First-principles data

Task: estimate the N12-SX result for Ti3SSe3Te2 [P3m1].
Answer: D(E) averaged from about 0.2 eV below to about 0.2 eV above EF 0.221 states/eV per atom

Task: estimate the MS-PBEl result for Cu₂GeSTe₂ [Imm2].
Answer: D(E) averaged from about 0.2 eV below to about 0.2 eV above EF 0.255 states/eV per atom

Q: What does DFT-PBEsol give for ZrNiCuSi2 [I-4m2]?
A: The D(E) averaged from about 0.2 eV below to about 0.2 eV above EF is 0.276 states/eV per atom, the G_Hill is 92.03 GPa, the E_VRH is 234.8 GPa, the C11 is 267.0 GPa, the C12 is 111.9 GPa and the C13 is 131.1 GPa.

Task: estimate the DFT-PBEsol result for Al₅Ni₄Co [P3m1] (under 8 GPa pressure).
Answer: D(E) averaged from about 0.2 eV below to about 0.2 eV above EF 0.670 states/eV per atom, spin polarization around the Fermi energy -21.06 % and largest local spin magnetic moment μ_spin 1.014 μ_B